DFT results

With SCAN, we obtain for a sheet of WSSe in R3m (4 layers) (remark: doubtful) a work function of 5.84 eV.
Calculations on ordered W0.5Mo0.5Si2(100) in C2/m (7.9 Å thick) with DFT (PBE) yield a work function of 4.48 eV.